LDA gives a neutral Al-on-B antisite (site 4 of 4) in AlB4P3As2 in R3m (70-atom cell, from the pure elements) (remark: doubtful: it includes the strain energy of another functional's geometry) an E_form of -0.51 eV.

PBEsol gives the neutral point defect v_C (site 2 of 2) in TiMoC in #160 (supercell size: 24 atoms, reference: pure elements) an E_form of 1.91 eV.

r²SCAN+D3(BJ)-ATM gives the neutral point defect As_Al (site 2 of 2) in ordered Ga0.4Al0.6As in #5 (supercell size: 40 atoms, reference: pure elements) (remark: doubtful: it includes the strain energy of another functional's geometry) an E_form of 2.72 eV.

SevenNet-l3i5 (machine-learned potential) gives the neutral point defect v_Al (site 4 of 5) in Ga2Al5As4Sb3 in #160 (supercell size: 42 atoms, reference: pure elements) an E_form of 2.47 eV.